| crystal | space group | case | functional | result |
|---|---|---|---|---|
| 4H-SiC | - | complex formed by a substitutional N impurity at the C site and a vacant C site, 4H polytype, charge state -1, point group Cs | PBEsol at r²SCAN's lattice | average N–Si bond length over 3 bonds to the defect N 1.805 Å |
| diamond cubic Si | Fd-3m, no. 227 | complex formed by N on a lattice site and S on a lattice site, q = 0, C3v | HSE06 at r²SCAN's lattice | mean N–Si distance over 3 neighbors of the defect N atom in a 64-site cell with one k-point 1.829 Å; mean S–Si distance over 3 neighbors of the defect S atom in a 64-site cell with one k-point 2.312 Å |